| Crystal | Case | Theory | Remark | Result |
|---|---|---|---|---|
| amorphous In-Ga oxide (In:Ga = 1:5) | O atom (bonded to 1 In and 2 Ga; 1.76 Å from the defect) at interstitial H (charge +1; as a hydroxyl; nearest metals Ga at 2.5 Å, In at 2.6 Å, Ga at 2.6 Å, Ga at 2.7 Å and In at 2.8 Å) | HSE06 on r²SCAN geometries | such values missed their lab check; a learned potential made the glass | oxygen-17 quadrupolar coupling C_Q 5.00 MHz |
| a-InGaZnO (In:Ga:Zn = 10:1:1) | O atom (bonded to 2 In and 1 Ga at 1.92 to 2.13 Å), quenched, defect-free, sample ID 6 | r²SCAN with semicore states | such values missed their lab check; a learned potential made the glass; the sign means little, as η is near 1 | oxygen-17 quadrupolar coupling C_Q 4.33 MHz |
| Ga-Zn-O in the amorphous phase (Ga:Zn at. ratio 1:2) | O atom (bonded to 2 Ga and 1 Zn; 3.76 Å from the defect) at interstitial H (charge -1; as a hydroxyl; nearest metals Ga at 2.3 Å, Ga at 2.5 Å, Ga at 2.5 Å, Zn at 3.0 Å and Zn at 3.5 Å) | r2SCAN | such values missed their lab check; a learned potential made the glass; metals trap two of the electrons, and in HSE06 such forms are almost never as stable as charge +1 | oxygen-17 quadrupolar coupling C_Q 5.03 MHz; electric-field-gradient (EFG) asymmetry η 0.20 |
| non-crystalline Ga2O3 | O atom (bonded to 3 Ga; 3.84 Å from the defect) at interstitial H (charge +1; as a hydroxyl; nearest metals Ga at 2.4 Å, Ga at 2.4 Å, Ga at 2.6 Å, Ga at 2.7 Å and Ga at 3.4 Å) | r2SCAN | such values missed their lab check; a learned potential made the glass | oxygen-17 quadrupolar coupling C_Q 6.08 MHz; electric-field-gradient (EFG) asymmetry η 0.13 |
| In-Ga-O in the amorphous phase (In:Ga at. ratio 1:2) | O atom (bonded to 1 In and 2 Ga at 1.85 to 2.08 Å), quenched, defect-free, sample ID 5 | r²SCAN with semicore states | such values missed their lab check; a learned potential made the glass | oxygen-17 quadrupolar coupling C_Q 4.95 MHz |
| amorphous In-Ga oxide (In:Ga = 1:1) | O atom (bonded to 2 In and 2 Ga at 1.90 to 2.31 Å), defect-free, quenched sample 7 | LAK on r²SCAN geometries | such values missed their lab check; a learned potential made the glass | oxygen-17 quadrupolar coupling C_Q 2.93 MHz |
| amorphous Ga-Zn oxide (Ga:Zn = 1:1) | O atom (bonded to 3 Ga; 2.63 Å from the defect) at an O vacancy holding one H (charge -1; as H on metal; the missing O was bonded to 2 Ga and 1 Zn; nearest metals Ga at 1.2 Å, Ga at 1.7 Å, Zn at 2.7 Å, Ga at 3.5 Å and Zn at 3.6 Å) | LAK on r²SCAN geometries | such values missed their lab check; a learned potential made the glass; metals trap two of the electrons | oxygen-17 quadrupolar coupling C_Q 5.05 MHz |
| In-Zn-O in the amorphous phase (In:Zn at. ratio 1:1) | O atom (bonded to 3 In and 1 Zn; 3.93 Å from the defect) at interstitial H (charge +1; as a hydroxyl; nearest metals In at 2.6 Å, In at 2.7 Å, In at 2.7 Å, In at 2.8 Å and In at 2.9 Å) | LAK on r²SCAN geometries | such values missed their lab check; a learned potential made the glass | oxygen-17 quadrupolar coupling C_Q -2.29 MHz |
| Ga-Zn-O in the amorphous phase (Ga:Zn at. ratio 5:1) | O atom (bonded to 2 Ga and 1 Zn; 3.21 Å from the defect) at interstitial H (charge -1; as H on metal; nearest metals Ga at 1.7 Å, Ga at 1.8 Å, Ga at 2.8 Å, Ga at 3.0 Å and Ga at 3.6 Å) | LAK on r²SCAN geometries | such values missed their lab check; a learned potential made the glass; usually not the lowest form at this charge; includes a lasting rearrangement of the glass | oxygen-17 quadrupolar coupling C_Q 5.87 MHz |
| In-Zn-O in the amorphous phase (In:Zn at. ratio 1:3) | O atom (bonded to 4 Zn; 3.92 Å from the defect) at interstitial H (charge -1; as a hydroxyl; nearest metals Zn at 2.4 Å, Zn at 2.7 Å, Zn at 2.7 Å, In at 2.8 Å and In at 2.9 Å) | LAK on r²SCAN geometries | such values missed their lab check; a learned potential made the glass; it may ionize in a larger cell; metals trap two of the electrons, and in HSE06 such forms are almost never as stable as charge +1; includes a lasting rearrangement of the glass | oxygen-17 quadrupolar coupling C_Q 1.42 MHz |
| amorphous In-Ga-Zn oxide (In:Ga:Zn = 3:1:1) | O atom (bonded to 4 In; 2.92 Å from the defect) at interstitial H (charge -1; as H on metal; nearest metals In at 1.8 Å, In at 2.3 Å, In at 2.7 Å, In at 3.0 Å and Ga at 3.2 Å) | HSE06 on r²SCAN geometries | such values missed their lab check; a learned potential made the glass; usually not the lowest form at this charge | oxygen-17 quadrupolar coupling C_Q -1.70 MHz |
| a-InGaZnO (In:Ga:Zn = 5:1:3) | O atom (bonded to 2 In and 2 Zn; 2.43 Å from the defect) at interstitial H (charge +1; as a hydroxyl; nearest metals Zn at 2.4 Å, Ga at 2.4 Å, In at 2.4 Å, In at 2.5 Å and Zn at 2.6 Å) | r2SCAN | such values missed their lab check; a learned potential made the glass | oxygen-17 quadrupolar coupling C_Q 5.22 MHz; electric-field-gradient (EFG) asymmetry η 0.09 |
| non-crystalline In2O3 | O atom (bonded to 3 In; 2.69 Å from the defect) at an O vacancy holding one H (charge +1; as H on metal; the missing O was bonded to 4 In; nearest metals In at 2.3 Å, In at 2.4 Å, In at 2.5 Å, In at 2.5 Å and In at 3.0 Å) | HSE06 on r²SCAN geometries | such values missed their lab check; a learned potential made the glass | oxygen-17 quadrupolar coupling C_Q 5.28 MHz |
| In-Ga-O in the amorphous phase (In:Ga at. ratio 3:1) | O atom (bonded to 4 In; 2.35 Å from the defect) at an O vacancy (charge +2; the missing O was bonded to 3 In and 1 Ga; nearest metals In at 2.1 Å, In at 2.2 Å, In at 2.6 Å, Ga at 2.6 Å and In at 3.6 Å) | LAK on r²SCAN geometries | such values missed their lab check; a learned potential made the glass | oxygen-17 quadrupolar coupling C_Q -1.10 MHz |
| a-InGaZnO (In:Ga:Zn = 1:3:2) | O atom (bonded to 2 Ga and 1 Zn; 3.11 Å from the defect) at an O vacancy with one H 3.9 Å away (charge -1; as H on metal; the missing O was bonded to 1 Ga and 3 Zn; the metals nearest to the vacant site are Ga at 1.6 Å, Zn at 1.6 Å, Ga at 2.0 Å, Ga at 3.2 Å and Ga at 3.3 Å) | HSE06 on r²SCAN geometries | such values missed their lab check; a learned potential made the glass; it may ionize in a larger cell; metals trap two of the electrons, and in HSE06 such forms are almost never as stable as charge +1 | oxygen-17 quadrupolar coupling C_Q -3.65 MHz |
| a-InGaZnO (In:Ga:Zn = 2:3:1) | O atom (bonded to 3 In and 1 Ga; 3.30 Å from the defect) at an O vacancy with one H 4.2 Å away (charge -1; as H on metal; the missing O was bonded to 2 In and 2 Ga; the metals nearest to the vacant site are In at 1.6 Å, Zn at 1.8 Å, Ga at 1.9 Å, Ga at 3.1 Å and Ga at 3.6 Å) | r2SCAN | such values missed their lab check; a learned potential made the glass; it may ionize in a larger cell; metals trap two of the electrons, and in HSE06 such forms are almost never as stable as charge +1 | oxygen-17 quadrupolar coupling C_Q -1.80 MHz; electric-field-gradient (EFG) asymmetry η 0.80 |